DFT results

| Compound | Symmetry | Case | Method | Empty surface states below conduction bottom [eV] | Tensile surface stress averaged over directions [N/m] |
|---|---|---|---|---|---|
| NaLaNiWO6 | P21/m | (001) surface, ending in half a plane of Na2O2 over WO2 | r2SCAN+U | 0.38 | 1.2 |
| BaH₃NaPd(101̄1) slab | P6₃/mmc | top layer a half-occupied layer of Na, then BaH | r²SCAN | 0.32 | 0.4 |
| Ba4ZrN4 | P-1 | (-113) surface, ending in BaN over Ba2ZrN2, BaN and BaN | r²SCAN | 0.93 | 1.3 |
| F₆KNaTh(101̄0) slab | P3̄ | top layer F, then a half-occupied layer of Na and F | r²SCAN | 0.21 | 0.0 |
| MnO₈Sb₂Ti(100) slab | Cmmm | top layer 2 O, then MnTiSb₂O₄ | r2SCAN+U | 0.18 | 0.7 |
| Ag₃F₁₄Hf₂(110) slab | P1̄ | top layer F, then Ag | r²SCAN | 0.38 | 0.2 |
| Ba₂NiO₆Te(011̄2) slab | R3̄m | top layer Ba, then O | r2SCAN+U | 0.16 | 0.5 |
| CASN (CaAlSiN₃) | P2₁ | (101̄) surface plane, top layer N, then Si | r²SCAN | 0.63 | 0.9 |